Calculated properties

crystal	case	theory	remark	result
gaseous BH2(NiPr2)	name: (diisopropylamino)borane	binary-encounter-Bethe (BEB) theory on Hartree-Fock orbitals with an ωB97M-V threshold	not checked against measurements	total electron-impact ionization cross section at 10 eV 0.120 Å²; total electron-impact ionization cross section at 12 eV 0.404 Å²; total electron-impact ionization cross section at 15 eV 1.76 Å²; total electron-impact ionization cross section at 20 eV 6.09 Å²; total electron-impact ionization cross section at 30 eV 12.8 Å²; total electron-impact ionization cross section at 50 eV 18.7 Å²
gaseous WH2	name: tungsten dihydride	binary-encounter-Bethe (BEB) theory on G0W0 levels//ωB97X-D3(BJ)	not checked against measurements	total electron-impact ionization cross section at 10 eV 0.561 Å²; total electron-impact ionization cross section at 12 eV 1.44 Å²; total electron-impact ionization cross section at 15 eV 3.05 Å²; total electron-impact ionization cross section at 20 eV 5.00 Å²; total electron-impact ionization cross section at 30 eV 7.00 Å²; total electron-impact ionization cross section at 50 eV 7.99 Å²
gaseous Cu(OH)	name: hydroxocopper	binary-encounter-Bethe (BEB) theory on Hartree-Fock orbitals with an ωB97M-V threshold	not checked against measurements	total electron-impact ionization cross section at 10 eV 0.0561 Å²
gaseous As(NH2)(OtBu)2	name: aminobis(tert-butoxy)arsine	binary-encounter-Bethe (BEB) theory on Hartree-Fock orbitals with an ωB97M-V threshold	not checked against measurements	total electron-impact ionization cross section at 10 eV 0.202 Å²; total electron-impact ionization cross section at 12 eV 0.635 Å²; total electron-impact ionization cross section at 15 eV 2.60 Å²; total electron-impact ionization cross section at 20 eV 8.63 Å²; total electron-impact ionization cross section at 30 eV 18.3 Å²; total electron-impact ionization cross section at 50 eV 26.8 Å²
gaseous VBr3	name: vanadium tribromide	binary-encounter-Bethe (BEB) theory on G0W0 levels//ωB97X-D3(BJ)	not checked against measurements	total electron-impact ionization cross section at 10 eV 0.0110 Å²; total electron-impact ionization cross section at 12 eV 0.555 Å²; total electron-impact ionization cross section at 15 eV 3.42 Å²; total electron-impact ionization cross section at 20 eV 7.48 Å²; total electron-impact ionization cross section at 30 eV 12.3 Å²; total electron-impact ionization cross section at 50 eV 15.6 Å²
gaseous InMe3(NMe3)	name: trimethyl(trimethylamine)indium	binary-encounter-Bethe (BEB) theory on G0W0 levels//ωB97X-D3(BJ)	not checked against measurements	total electron-impact ionization cross section at 10 eV 0.546 Å²; total electron-impact ionization cross section at 12 eV 1.52 Å²; total electron-impact ionization cross section at 15 eV 4.16 Å²; total electron-impact ionization cross section at 20 eV 9.90 Å²; total electron-impact ionization cross section at 30 eV 18.3 Å²; total electron-impact ionization cross section at 50 eV 25.2 Å²
gaseous SiBr2I	name: dibromoiodosilyl radical	binary-encounter-Bethe (BEB) theory on G0W0 levels//ωB97X-D3(BJ)	not checked against measurements	total electron-impact ionization cross section at 10 eV 0.170 Å²; total electron-impact ionization cross section at 12 eV 1.33 Å²; total electron-impact ionization cross section at 15 eV 4.47 Å²; total electron-impact ionization cross section at 20 eV 8.99 Å²; total electron-impact ionization cross section at 30 eV 14.2 Å²; total electron-impact ionization cross section at 50 eV 17.2 Å²
gaseous MeCpH	name: 1-methylcyclopentadiene	binary-encounter-Bethe (BEB) theory on G0W0 levels//ωB97X-D3(BJ)	not checked against measurements	total electron-impact ionization cross section at 10 eV 0.368 Å²; total electron-impact ionization cross section at 12 eV 0.921 Å²; total electron-impact ionization cross section at 15 eV 2.48 Å²; total electron-impact ionization cross section at 20 eV 5.85 Å²; total electron-impact ionization cross section at 30 eV 10.8 Å²; total electron-impact ionization cross section at 50 eV 14.7 Å²
gaseous ZnCl(OPh)	name: chloro(phenoxo)zinc	binary-encounter-Bethe (BEB) theory on G0W0 levels//ωB97X-D3(BJ)	not checked against measurements	total electron-impact ionization cross section at 10 eV 0.396 Å²; total electron-impact ionization cross section at 12 eV 1.14 Å²; total electron-impact ionization cross section at 15 eV 3.43 Å²; total electron-impact ionization cross section at 20 eV 7.77 Å²; total electron-impact ionization cross section at 30 eV 14.2 Å²; total electron-impact ionization cross section at 50 eV 19.7 Å²
gaseous PH(OH)	name: hydrido(hydroxo)phosphorus	binary-encounter-Bethe (BEB) theory on G0W0 levels//ωB97X-D3(BJ)	not checked against measurements	total electron-impact ionization cross section at 10 eV 0.160 Å²; total electron-impact ionization cross section at 12 eV 0.494 Å²; total electron-impact ionization cross section at 15 eV 1.17 Å²; total electron-impact ionization cross section at 20 eV 2.46 Å²; total electron-impact ionization cross section at 30 eV 4.31 Å²; total electron-impact ionization cross section at 50 eV 5.74 Å²
gaseous PCl2(OSiMe3)	name: dichloro(trimethylsiloxy)phosphine	binary-encounter-Bethe (BEB) theory on G0W0 levels//ωB97X-D3(BJ)	not checked against measurements	total electron-impact ionization cross section at 10 eV 0.00559 Å²; total electron-impact ionization cross section at 12 eV 0.554 Å²; total electron-impact ionization cross section at 15 eV 3.02 Å²; total electron-impact ionization cross section at 20 eV 8.80 Å²; total electron-impact ionization cross section at 30 eV 16.8 Å²; total electron-impact ionization cross section at 50 eV 23.1 Å²
gaseous SiCl2(NCMe)	name: (acetonitrile)dichlorosilicon	binary-encounter-Bethe (BEB) theory on G0W0 levels//ωB97X-D3(BJ)	not checked against measurements	total electron-impact ionization cross section at 10 eV 0.446 Å²; total electron-impact ionization cross section at 12 eV 1.40 Å²; total electron-impact ionization cross section at 15 eV 3.74 Å²; total electron-impact ionization cross section at 20 eV 7.70 Å²; total electron-impact ionization cross section at 30 eV 13.1 Å²; total electron-impact ionization cross section at 50 eV 17.1 Å²